First-principles data

Compound & Case & Theory & Remark & ¹³⁹La Fermi contact hyperfine coupling [MHz] & Lanthanum-139 axial hyperfine parameter b (with A∥ = a + 2b) [MHz] \\
\hline
A-type lanthanum sesquioxide & Co_La, charge 0, spin 2, about Cs symmetry, nucleus: La with 7 O at 2.33 to 2.76 Å, 3.34 Å from the atom with the most spin, mean of 2 alike & DD-PBE0 on HSE06 geometries & hardly checked against measurements for such a metal; the isotropic part lacks core polarization & 6.79 & 0.98 \\